Calculated properties

[MS0] LiAgAl2Se4 (space group I-4), neutral Al vacancy (site 2 of 2), 32-atom cell, from the pure elements (remark: doubtful: it includes the strain energy of another functional's geometry): defect formation energy = 5.3 eV
[DFT (PBEsol)] Sn5C3Ge2 (space group P3m1), neutral V_Sn (site 1 of 5), 30-atom cell, from the pure elements: defect formation energy = 3.7 eV